DFT results

compound & case & method & remark & change in electron barrier height on polarisation reversal (pointing away from the electrode minus towards it) [eV] & effective screening length λ$_{eff}$ [Å] \\
\hline
a shorted capacitor of polar (Pca21) Hf0.5Zr0.5O2 (001) between W(110) electrodes & 8 cation planes thick, ordered alloy, bcc W strained to fit the film, abrupt single-domain model, polarization counted from cubic fluorite, with Pt in place of the metal of the electrode's first plane at its top interface, at the bottom electrode & r2SCAN+rVV10 & this method missed its lab check; an electrode reconstructed; includes any change in the interface's bonding & -0.32 & -0.023 \\